Calculated properties

One impact of a neutral 15 eV Ar atom on ML WS2 (at normal incidence onto a 0 K slab, trajectory passing 0.49 Å from S at the top and 1.42 Å from W 1.6 Å lower, depths measured from the host's highest atom, positive downward, negative above) was studied in r2SCAN molecular dynamics (remark: one trajectory, not a mean), where its depth of the projectile (at 69 fs) equals -1.48 Å, its depth of the projectile (at 83.9 fs) equals -2.08 Å, its depth of the projectile (at 96.5 fs) equals -2.68 Å, its depth of the projectile (at 108.7 fs) equals -3.28 Å and its depth of the projectile (at 120.9 fs) equals -3.88 Å.

Within r2SCAN+rVV10, hydroxylated anatase-phase TiO2(001), 4.7 terminal OH per nm², after adsorbing 4.7 HF per nm² (A = 1.28 nm² per surface cell) (remark: a rebuilt layer, which a real surface needn't reach; from a provisional projection) is found to have a mean F-Ti ICOHP (added F bonded to 2 Ti) of -3.20 eV and a mean F-Ti bond order ICOBI (added F bonded to 2 Ti) of 0.36.

Within DFT-r2SCAN, an O atom (bonded to 1 In and 2 Ga; 3.74 Å from the defect) at an O vacancy (charge +2; the missing O was bonded to 1 In and 2 Ga; nearest metals Ga at 2.1 Å, In at 2.3 Å, Ga at 3.1 Å, Ga at 3.5 Å and In at 3.6 Å) in amorphous In-Ga-O with In:Ga = 1:5 (remark: such values missed their lab check; a learned potential made the glass) is found to have a quadrupole coupling C_Q of ¹⁷O of 3.94 MHz and a field-gradient asymmetry η of 0.44.

the reaction AlH(CH3)2* → Al(CH3)2* + H* on Al-terminated RuAl(100) precovered with 1.9 PF3 per nm² (1.07 nm² cell) was studied in rev-vdW-DF2 (remark: this method puts whole depositions too far uphill; it may split as it lands), where its reaction energy (each species adsorbed separately) equals 0.42 eV.

Within r2SCAN+rVV10 with HSE06 band edges, interstitial Pd in Al4Sb3As (P-43m) (an ordered alloy, in the growth that favours it most, with chemical potentials relative to the elements of -1.36 eV for Pd) (remark: a lower state may be missing; not checked against measurements) is found to have a formation energy with Fermi level at valence band top (charge +1) of 1.52 eV, a formation energy with Fermi level at valence band top (charge 0) of 1.76 eV, a formation energy with Fermi level at valence band top (charge -2) of 5.36 eV and a formation energy with Fermi level in mid gap of 1.76 eV.

Carbon incorporated on the nitrogen sublattice complexed with magnesium incorporated on the silicon sublattice in beta-Si3N4 (P63/m, no. 176) (charge 0, spin 1/2, on the N site with 3 Si at a mean 1.73 Å, about C1 symmetry, nucleus: Si with 4 N at 1.63 to 1.99 Å, 2.9 Å from the atom with the most spin) was studied in DD-PBE0 on HSE06 geometries (remark: the isotropic part lacks core polarization), where its isotropic ²⁹Si hyperfine coupling a equals -30.8 MHz and its axial ²⁹Si hyperfine coupling b (A∥ = a + 2b) equals -4.06 MHz.

Within HSE06 on r2SCAN geometries, a Zn atom (bonded to 4 O; 2.41 Å from the defect) at an O vacancy (charge +2; the missing O was bonded to 1 In and 3 Zn; nearest metals Zn at 2.2 Å, Zn at 2.4 Å, Zn at 2.4 Å, In at 2.6 Å and Zn at 3.1 Å) in amorphous In-Zn-O with In:Zn = 1:3 (remark: such values missed their lab check; a learned potential made the glass) is found to have a quadrupole coupling C_Q of ⁶⁷Zn of 47.1 MHz.

Within TASK, a Ga-site vacancy close to the interface of SiO2 on the polar GaN faces (0.6 Å inside GaN from its Ga-polar (0001) interface with SiO2 (interface 1), bonded to 3 N and 1 O) (remark: one site in one model; one charge is only metastable; includes a wider rearrangement of the stack; not converged with the cell's size; the same calculation in HSE06 missed its lab check) is found to have a transition level above valence band of GaN (+4/+3) of -0.80 eV.